DFT results

[r2SCAN] Pt₄Rh₅ (space group No. 139): saturation magnetization = 0.29 T, spin polarisation at the Fermi level = 29 %
[r2SCAN+rVV10] Ce₃SbSe₂ (space group No. 164): saturation magnetization = 0.23 T, spin polarisation at the Fermi level = 37 %
[r2SCAN+U] NpNi₂Ba₃O₉ (space group No. 164): saturation magnetization = 0.17 T, spin polarisation at the Fermi level = 100 %
[r2SCAN] IrFe₂W (space group No. 119): saturation magnetization = 0.95 T, spin polarisation at the Fermi level = -41 %